DFT results

[HSE06, as a correction to r²SCAN] Ac2S3 (Pnma), (010) surface, atoms: as cut: ionisation energy by HSE06 = 4.71 eV, electron affinity by HSE06 = 2.59 eV
[HSE06, as a correction to r²SCAN+rVV10] Nb₂O₂F₃ (100) (#15): ionisation energy by HSE06 = 5.98 eV, electron affinity by HSE06 at the most stable face = 4.95 eV